When a Mo-on-Si substitution (Mo_{Si}) in 4H-SiC (space group P63mc, hexagonal) (4H polytype, charge +1, spin 1/2, on the quasi-cubic site of Si, about Cs symmetry, nucleus: C with 3 Si at 1.88 to 1.92 Å and 1 Mo at 1.97 Å, 1.97 Å from the atom with the most spin) is calculated with r²SCAN on HSE06 geometries, the atomic spin population (Voronoi partitioning) is 0.010 electrons.